First-principles data

GaAl3PAs3 (space group R3m, #160), +2% isotropic strain within the (0001) plane by PET-MAD-S 1.6 (machine-learned potential) => total energy per atom referenced to zero strain 8.689 meV/atom, average in-plane stress (σ_xx + σ_yy)/2 (tensile > 0) 3.014 GPa
TiIrO4 (space group Cmmm, #65), +1.5% strain along [001], no Poisson relaxation by MACE-MPA-0 (machine-learned potential) => total energy per atom referenced to zero strain 2.879 meV/atom, uniaxial tensile stress (negative in compression) 5.501 GPa
Sc4InN5 (space group C2/m), +1.6% uniaxial strain along [001] by GGA-PBEsol => total energy per atom referenced to zero strain 3.245 meV/atom, uniaxial tensile stress (negative in compression) 5.891 GPa
SnSiO4 (space group Cmmm), +0.8% biaxial strain in the (100) plane by CHGNet 0.3.0+D3(BJ) (machine-learned potential) => total energy per atom referenced to zero strain 1.826 meV/atom, average in-plane stress (σ_xx + σ_yy)/2 (tensile > 0) 3.445 GPa
Si7C3 (space group R3m, #160), +1.5% isotropic strain within the (0001) plane by PET-OMAD-S (machine-learned potential) => total energy per atom referenced to zero strain 2.814 meV/atom, average in-plane stress (σ_xx + σ_yy)/2 (tensile > 0) 2.447 GPa
LiYPCl (space group R3m), +2.25% biaxial strain in the (0001) plane, other dimensions held by PBE+D3(BJ) => total energy per atom referenced to zero strain 6.941 meV/atom, average in-plane stress (σ_xx + σ_yy)/2 (tensile > 0) 2.516 GPa
NaCuO (space group I4/mmm, #139), -1.2% isotropic strain within the (001) plane by SevenNet-0 (machine-learned potential) => total energy per atom referenced to zero strain 1.621 meV/atom, average in-plane stress (σ_xx + σ_yy)/2 (tensile > 0) -1.428 GPa
GdBi (space group Fm-3m, #225), (111) biaxial strain, ε_∥ = +1.6%, ε_⊥ = 0 by PET-OMat-S (machine-learned potential) => total energy per atom referenced to zero strain 4.976 meV/atom, average in-plane stress (σ_xx + σ_yy)/2 (tensile > 0) 1.562 GPa
TiTa2NbAl12 (space group Pmmm), +2.25% shear strain between [010] and [001] by PET-MAD-S 1.6 (machine-learned potential) => total energy per atom referenced to zero strain 2.597 meV/atom, shear stress 2.368 GPa
NiSe (space group Fm-3m, #225), (001) biaxial strain, ε_∥ = +1.5%, ε_⊥ = 0 by PET-OMAD-S (machine-learned potential) => total energy per atom referenced to zero strain 6.506 meV/atom, average in-plane stress (σ_xx + σ_yy)/2 (tensile > 0) 4.612 GPa
CdSiAs2 (space group R3m, #160), -1.2% isotropic strain within the (0001) plane by PET-MAD-S 1.6 (machine-learned potential) => total energy per atom referenced to zero strain 2.196 meV/atom, average in-plane stress (σ_xx + σ_yy)/2 (tensile > 0) -1.225 GPa
InGaS3 (space group R3c, #161), +3% isotropic strain within the (0001) plane by r²SCAN => total energy per atom referenced to zero strain 19.60 meV/atom, average in-plane stress (σ_xx + σ_yy)/2 (tensile > 0) 4.958 GPa
AlGaP2 (space group P-4m2, #115), uniaxially strained by -0.75% along [110] by GGA-PBEsol => total energy per atom referenced to zero strain 0.321 meV/atom, uniaxial tensile stress (negative in compression) -0.659 GPa
Fe2OSe (space group Cmmm, #65), -1% isotropic strain within the (001) plane by PET-OMat-S (machine-learned potential) => total energy per atom referenced to zero strain 3.333 meV/atom, average in-plane stress (σ_xx + σ_yy)/2 (tensile > 0) -3.249 GPa
Ag3Cu2NiSn2 (space group Pmm2, #25), (010) biaxial strain, ε_∥ = -1.5%, ε_⊥ = 0 by DFT-LDA (remark: doubtful) => total energy per atom referenced to zero strain 6.657 meV/atom
wurtzite BeO, +3% strain along [11-20], no Poisson relaxation by GGA-PBE => total energy per atom referenced to zero strain 7.456 meV/atom, uniaxial tensile stress (negative in compression) 11.76 GPa